First-principles data

| Formula | Symmetry | System | Theory | Volume [Å³ per atom] |
|---|---|---|---|---|
| Pb2GeSn | R-3m | - | rev-vdW-DF2 | 37 |
| Ca3SeC3 | Cmmm | - | TM | 21 |
| Ba3Hg2Cd2As4 | P-3m1 | - | DFT-HSE06 | 29 |
| Sr2PtSe | R-3m | - | DFT-r2SCAN | 30 |
| PbBrI | R-3m | at 3 GPa | DFT (LDA) | 32 |
| cesium hydrosulfide | P21/m | - | DFT (LDA) | 28 |
| CaCu2SiS4 | I-42m | - | HSEsol | 19 |
| TiZrS2Se2 | P-3m1 | pressurized to 6 GPa | rVV10 | 20 |